Simulation summary

Q: What does DFT-PBEsol give for the ordered PbS$_{0.5}$Se$_{0.5}$(11$\bar{2}$0) surface (space group R3m) (8.4 Å thick film)?
A: The electron affinity (EA) is 3.52 eV.

Q: What does r2SCAN+D3(BJ) give for a free-standing 2D crystal of Bi$_{2}$Te$_{2}$Se (space group R$\bar{3}$m) (1-layer-thick film)?
A: The electron affinity (EA) is 4.39 eV.

Q: What does optB88-vdW give for a sheet of SnGeSb4Te8 (remark: doubtful)?
A: The electron affinity (EA) is 4.41 eV.

Q: What does PBE0@PBE give for the ordered Hf$_{0.5}$Zr$_{0.5}$O$_{2}$(010) surface (space group P2$_{1}$/m) (5.4 Å thick film)?
A: The electron affinity (EA) is 1.61 eV.